According to DFT (r2SCAN), a sheet of WMoS3Te (+3.2% biaxial strain in its plane) (remark: doubtful) has a VBM depth below vacuum of 5.83 eV.

At the DFT (r2SCAN) level, Ti₈CoPd₃ in P4/mmm (+3% biaxial strain in the (110) plane) shows a D(E) averaged from about 0.4 eV below to about 0.4 eV above EF of 0.746 states/eV per atom, a spin polarization near EF of 2.40 % and a largest single-site spin moment (m_max) of 1.223 Bohr magnetons.

According to hybrid DFT (HSE06), BaZnGe₂O₆ in R-3 (on the lattice of SrZnGe2O6) has an average nearest-neighbour interatomic distance of 1.942 Å and a mean bond length between the Ba site and its 6 nearest neighbours of 2.562 Å.

According to DFT (PBEsol), CaMnAsH in P4/nmm has an average volume per atom of 14.6 Å³ per atom.

According to PBEsol+D3(BJ), Hg₂Zn₅S₇ in R3m (remark: doubtful: it includes the strain energy of another functional's geometry) has an E_f of -0.64 eV per atom.

At the hybrid DFT (HSE06) level, HfRe₂S₃Se₂Te in Cm (-2.4% biaxial strain in the (001) plane, other dimensions held) shows a computed band gap Eg of 0.98 eV.

According to HSE06+D3(BJ), In₃Te₄ in R-3m (+3% uniaxial strain along [0001]) has an average volume per atom of 29.6 Å³ per atom.

According to DFT (PBEsol), Co₅Pd₂ in Immm (spins alternating (110) planes) (remark: doubtful) has an energy relative to the ferromagnetically initialized state of 202.9 meV per Co atom.